First-principles data

RaAg2SnS4(010) (space group I222, no. 23), 10.8 Å thick film by HSE12s → ionization potential 6.21 eV
orthorhombic cadmium metastannate(100), 11.2 Å thick film by OFR2 → ionization potential 6.21 eV